First-principles data

formula	symmetry	method	formation enthalpy [eV atom⁻¹]
CsLi4Cl5	Amm2	GGA-PBE	-1.89
Li2ZnGeO4	I-42m	HSE	-1.93
trigonal VMg2O3	P-3m1	HSE	-2.70
tetragonal MgBaLi3	I4mm	r²SCAN	0.04
orthorhombic Tl3Mg3Gd2	Cmmm	r²SCAN	-0.29
orthorhombic TiRhLiO4	Imma	DFT-LDA	-2.34
Na3MgO(PO4)	Pna21	r²SCAN	-2.42
MoSi2-type CuHf2	I4/mmm	r²SCAN	-0.15